Calculated properties

1. Hf3SnN2(0001) [#194]: PET-MAD, on structures that it relaxed and DFT didn't (remark: on the Hf side of (0001), next to Hf) H2O dissociation barrier from the adsorbed state, with energies and relaxed structures from a machine-learned interatomic potential 0.24 eV, ETS for H2O dissociation (relaxed and evaluated with an ML potential) -0.42 eV, dissociative adsorption energy of H2O with fragments on neighboring sites, relaxed and evaluated with a machine-learned potential -3.67 eV
2. Bi2Sc3Zr3N4(010) [#58]: PET-MAD, on structures that it relaxed and DFT didn't (remark: on (010), O next to Sc and Zr, H to Bi and Sc) H2O dissociation barrier from the adsorbed state, with energies and relaxed structures from a machine-learned interatomic potential 0.11 eV, ETS for H2O dissociation (relaxed and evaluated with an ML potential) -1.03 eV
3. Sc5Hf6N12(0001) [#164]: PET-MAD, on structures that it relaxed and DFT didn't (remark: on (0001), O next to Hf, H to Hf and N) H2O dissociation barrier from the adsorbed state, with energies and relaxed structures from a machine-learned interatomic potential 0.18 eV, ETS for H2O dissociation (relaxed and evaluated with an ML potential) -0.26 eV